crystal	system	functional	remark	calculated mean energy of the lowest minority-spin impurity band in the gap (above the valence band edge) [eV]	calculated bottom of the lowest minority-spin impurity band in the gap (above the valence band edge) [eV]	calculated top of the lowest minority-spin impurity band in the gap (above the valence band edge) [eV]	filling of the lowest minority-spin impurity band in the gap [%]	share on Te of the lowest minority-spin impurity band in the gap [%]	share on Te's neighbors of the lowest minority-spin impurity band in the gap [%]
Te-doped AlN (P63mc, 6.25% of N sites substituted, 3.0×10²¹ cm⁻³)	periodic array of neutral dopants, at the undoped r2SCAN lattice, no spin-orbit coupling	HSE06 on r2SCAN geometries	not checked against measurements; the structure may be peculiar to so small a cell	0.23	-0.05	1.43	100	45	8